At the PBEsol level, a CoNi(11-20) slab (P-6m2, #187) (t_film = 4.9 Å) shows a net magnetic moment μ of 1.30 μB per atom.

At the PBEsol level, the (100) surface of Ba2CuGe2O7 (P-421m) (4.2 Å film) shows a net magnetic moment μ of 0.08 μB per atom.

According to WC, a Fe2Al3(001) slab (I4/mmm, #139) (t_film = 14.2 Å) has a net magnetic moment μ of 0.00 μB per atom.

At the PBEsol level, a RhCo4(10-11) slab (R-3m, #166) (t_film = 8.8 Å) shows a net magnetic moment μ of 1.49 μB per atom.

At the r2SCAN+rVV10 level, a CoPt2Ni3(010) slab (Cm, #8) (t_film = 7.9 Å) shows a net magnetic moment μ of 0.90 μB per atom.

At the PBEsol+SOC level, CrFe2Ni5 (I4/mmm, #139) (remark: doubtful) shows a net magnetic moment μ of 0.65 μB per atom.

According to LDA, Sc5RhIn4 (P4/mmm, #123) (remark: doubtful) has a net magnetic moment μ of 0.00 μB per atom.

At the PBEsol+SOC level, a Ni3In(100) slab (I4/mmm, #139) (t_film = 3.8 Å) shows a net magnetic moment μ of 0.27 μB per atom.